First-principles data

Crystal  Symmetry  System  Theory  Remark  Average DOS within approximately ±0.2 eV of the Fermi level [states/eV per atom]
RhGe4(10-10) surface  P3121, #152  8.9 Å thick film  PBEsol  -  0.372
Ba8La  I4/mmm, #139  -  vdW-DF3-opt2  -  1.784
Hf2TiAl3(10-10) surface  P63/mmc, #194  13.9 Å thick film  r²SCAN  -  0.901
Co2ZnSn4(10-11) surface  R-3m, #166  3.6 Å thick film  r²SCAN  doubtful  0.773